{"formula": "Na2TaNbO6", "sg": "No. 146", "xc": "HSE06", "theoretical E_g (direct) [eV]": 4.260}
{"formula": "LiAgC2", "sg": "P-6m2", "case": "+3% biaxial strain in the (0001) plane", "xc": "HSE12", "theoretical E_g (direct) [eV]": 3.845, "reciprocal of the direction-averaged inverse hole effective mass [m0]": 1.304}
{"formula": "C5H10N10O2", "sg": "No. 2", "case": "under an applied pressure of 1 GPa", "xc": "HSE06+D3", "theoretical E_g (direct) [eV]": 4.645, "reciprocal of the direction-averaged inverse hole effective mass [m0]": 4.598}
{"formula": "BeHgZn2Te4", "sg": "No. 160", "xc": "BEEF-vdW", "theoretical E_g (direct) [eV]": 0.353}
{"formula": "RuN3O3I", "sg": "No. 186", "xc": "DD-RSH-CAM+SOC", "theoretical E_g (direct) [eV]": 3.353}
{"formula": "Cs2BaCd2Te4", "sg": "C2/m", "xc": "PBEsol+D3(BJ)", "theoretical E_g (direct) [eV]": 1.203}
{"formula": "BaScCuSe3", "sg": "Cmcm", "case": "-1.5% uniaxial strain along [100]", "xc": "GLLB-SC", "theoretical E_g (direct) [eV]": 1.984}
{"formula": "Hg3Zn2S2Te3", "sg": "No. 44", "xc": "HSE06", "theoretical E_g (direct) [eV]": 0.542}
{"formula": "P4SiSe8", "sg": "No. 216", "case": "at the lattice parameters of V4SiSe8", "xc": "MS2", "theoretical E_g (direct) [eV]": 1.430}
{"formula": "KAu2P", "sg": "No. 122", "case": "+1.5% equibiaxial strain in (001)", "xc": "B3LYP", "theoretical E_g (direct) [eV]": 2.058}
{"formula": "NaInO2 (sodium indate)", "sg": "No. 166", "xc": "r²SCAN0", "theoretical E_g (direct) [eV]": 4.798, "measured": "band gap = 3.9 eV (powder)"}
{"formula": "CsLiZrF6", "sg": "No. 149", "case": "-3% equibiaxial strain in (0001)", "xc": "evGW0@r²SCAN", "theoretical E_g (direct) [eV]": 11.02}